First-principles data

2H-molybdenum disulphide, neutral Mo vacancy (VMo), biaxially strained by +2.4% in the (0001) plane, cell of 24 atoms
functional: PBE+D3(BJ)
remark: doubtful: the moment doesn't fit the electron count, so bands are partly filled on this k-mesh
net spin magnetization integrated over the cell: 1.813 μ_B
maximum local spin moment: 0.252 μ_B

L12 Ni3Pd in Pm-3m
functional: PBE
remark: doubtful: it includes the strain energy of another functional's geometry
mixing enthalpy (reference states: Ni and Pd, both in space group Fm-3m): 29.58 meV atom⁻¹